Si0.5Ge0.5(100)-(2×1), with one H on each dimer atom versus amorphous SiO2 with 4.1 OH per nm², initial uptake of tricarbonyl(trimethylenemethane)ruthenium after the inhibitor (dimethylamino)trimethylsilane (100 Pa; a full layer wherever it stays), under 10 Pa of precursor; transition-state theory on r²SCAN+rVV10 (no better than guessing on published processes) (remark: this method missed its lab check on sticking probabilities; first steps on ideal surfaces, not a film's selectivity; one patch of a glass that a learned potential made; the limits are for a further step that takes 1 s or no time; the reference surface relaxed to a lower form; the slab has a lower form; this approach missed its lab check on selectivity; uptake on H-terminated SiGe is rough; uptake on SiO2 is rough); low end of the range for log10 of the rate of uptake on H-capped SiGe normalised to that on SiO2 at 150 °C: 16.2; low end of the range for log10 of the rate of uptake on H-capped SiGe normalised to that on SiO2 at 250 °C: 13.3; upper limit of log10 uptake-rate selectivity for H-terminated SiGe over SiO2 at 150 °C: 19.8; upper limit of log10 uptake-rate selectivity for H-terminated SiGe over SiO2 at 250 °C: 18.2